{"formula": "ScIn3S6", "sg": "R3", "xc": "HSE06 with spin-orbit coupling where it matters, averaged at 300 K, over all directions", "average hole effective mass (HSE06) [mₑ]": 1.23}
{"formula": "CdGaON", "sg": "Pca21, #29", "case": "carriers: holes", "xc": "HSE06 with spin-orbit coupling where it matters, averaged at 300 K, over all directions", "average hole effective mass (HSE06) [mₑ]": 1.22}